[LAK on r2SCAN geometries] InGaZnO4 (amorphous, low density, 5.53 g/cm³), O atom (bonded to 2 In and 2 Zn at 1.94 to 2.32 Å), quenched sample no. 4, free of defects (remark: such values missed their lab check; a learned potential made the glass; the sign means little, as η is near 1): quadrupole coupling C_Q of ¹⁷O = 0.95 MHz